{"formula": "TaWCo9Cu", "sg": "R3m", "case": "Ti substituting for Ta, 1 in 4", "xc": "SevenNet-l3i5 (machine-learned potential)", "substitution energy [eV]": -0.2}
{"formula": "In4GaP2As3", "sg": "P1", "case": "N-for-P substitution (NP) (next to 1 Ga and 3 In), 1 in 6", "xc": "PBEsol", "substitution energy [eV]": 1.0}